Calculated properties

* beta-silver cadmium iodide in I-42m, No. 121: r2SCAN+rVV10 mean phonon frequency (Ag) 69 cm-1, mean phonon frequency (Cd) 94 cm-1, mean phonon frequency (I) 82 cm-1
* SrCoF5 in C2/c: r2SCAN+U mean phonon frequency (Sr) 146 cm-1, mean phonon frequency (Co) 282 cm-1, mean phonon frequency (F) 271 cm-1
* Rb2AgBr3 in Pnma, No. 62: r2SCAN+rVV10 mean phonon frequency (Rb) 74 cm-1, mean phonon frequency (Ag) 70 cm-1, mean phonon frequency (Br) 88 cm-1
* Ba2ZrSnO6 in Fm-3m, No. 225: DFT-r2SCAN mean phonon frequency (Ba) 103 cm-1, mean phonon frequency (Zr) 237 cm-1, mean phonon frequency (Sn) 221 cm-1, mean phonon frequency (O) 380 cm-1
* reidite (zirconium orthosilicate) in I4_1/a, No. 88: DFT-r2SCAN mean phonon frequency (Zr) 232 cm-1, mean phonon frequency (Si) 554 cm-1, mean phonon frequency (O) 522 cm-1
* ThP2S6 in P4_2/m, No. 84: r2SCAN+rVV10 mean phonon frequency (Th) 93 cm-1, mean phonon frequency (P) 413 cm-1, mean phonon frequency (S) 245 cm-1
* Na2[B(OH)4]Cl in P4/nmm, No. 129: DFT-r2SCAN mean phonon frequency (Na) 177 cm-1, mean phonon frequency (H) 1721 cm-1, mean phonon frequency (B) 850 cm-1, mean phonon frequency (O) 471 cm-1, mean phonon frequency (Cl) 150 cm-1
* AlRuO4 in P2_1/c, No. 14: DFT-r2SCAN mean phonon frequency (Al) 376 cm-1, mean phonon frequency (Ru) 270 cm-1, mean phonon frequency (O) 496 cm-1
* Ag6RhF12 in R-3, No. 148: DFT-r2SCAN mean phonon frequency (Ag) 107 cm-1, mean phonon frequency (Rh) 262 cm-1, mean phonon frequency (F) 241 cm-1
* Sr3V2O3S4 in P6_3, No. 173: DFT-r2SCAN mean phonon frequency (Sr) 111 cm-1, mean phonon frequency (V) 300 cm-1, mean phonon frequency (O) 417 cm-1, mean phonon frequency (S) 222 cm-1
* La2MnN3 in Immm: DFT-r2SCAN mean phonon frequency 275 cm-1, Debye temperature of the mean phonon frequency 528 K, widest phonon gap 0 cm-1, zero point energy 51.2 meV/atom, isochoric specific heat at 298 K 0.337 J/(g K)
* A15 Ti3Ir: DFT-r2SCAN mean phonon frequency (Ti) 188 cm-1, mean phonon frequency (Ir) 112 cm-1
* Pr3Si2O8Cl in C2/c, No. 15: DFT-r2SCAN mean phonon frequency (Pr) 136 cm-1, mean phonon frequency (Si) 599 cm-1, mean phonon frequency (O) 470 cm-1, mean phonon frequency (Cl) 159 cm-1
* CoNi3Si8 in Pm-3m, No. 221: DFT-r2SCAN mean phonon frequency (Co) 266 cm-1, mean phonon frequency (Ni) 240 cm-1, mean phonon frequency (Si) 326 cm-1
* Rb3K3SrI8 in R-3m, No. 166: r2SCAN+rVV10 mean phonon frequency (Rb) 69 cm-1, mean phonon frequency (K) 103 cm-1, mean phonon frequency (Sr) 104 cm-1, mean phonon frequency (I) 58 cm-1
* Y4SnTe4 in C2/m, No. 12: r2SCAN+rVV10 mean phonon frequency (Y) 130 cm-1, mean phonon frequency (Sn) 125 cm-1, mean phonon frequency (Te) 100 cm-1
* CH4LiO3P in P2_1/c, No. 14: r2SCAN+rVV10 mean phonon frequency (Li) 429 cm-1, mean phonon frequency (H) 1596 cm-1, mean phonon frequency (C) 700 cm-1, mean phonon frequency (P) 603 cm-1, mean phonon frequency (O) 490 cm-1
* Ag2Cr3SbS8 in R-3m, No. 166: DFT-r2SCAN mean phonon frequency 223 cm-1, Debye temperature of the mean phonon frequency 428 K, widest phonon gap 0 cm-1, zero point energy 41.5 meV/atom, isochoric specific heat at 298 K 0.417 J/(g K)
* AgBi2Se3Cl in P2_1/m, No. 11: r2SCAN+rVV10 mean phonon frequency (Ag) 64 cm-1, mean phonon frequency (Bi) 74 cm-1, mean phonon frequency (Se) 131 cm-1, mean phonon frequency (Cl) 126 cm-1
* BaAgBiS3 in P2_1/m, No. 11: r2SCAN+rVV10 mean phonon frequency (Ag) 80 cm-1, mean phonon frequency (Ba) 84 cm-1, mean phonon frequency (Bi) 74 cm-1, mean phonon frequency (S) 195 cm-1
* D023-ZrGa3 in I4/mmm: DFT-r2SCAN mean phonon frequency (Zr) 180 cm-1, mean phonon frequency (Ga) 144 cm-1
* ordered Hg0.5Cd0.5Se in R3m, No. 160: r2SCAN+rVV10 mean phonon frequency (Hg) 58 cm-1, mean phonon frequency (Cd) 98 cm-1, mean phonon frequency (Se) 147 cm-1
* Ca4BiNTe in Cmcm, No. 63: r2SCAN+rVV10 mean phonon frequency (Ca) 178 cm-1, mean phonon frequency (Bi) 75 cm-1, mean phonon frequency (N) 380 cm-1, mean phonon frequency (Te) 88 cm-1
* Al4GeS7 in Pmn2_1, No. 31: DFT-r2SCAN mean phonon frequency (Al) 328 cm-1, mean phonon frequency (Ge) 124 cm-1, mean phonon frequency (S) 242 cm-1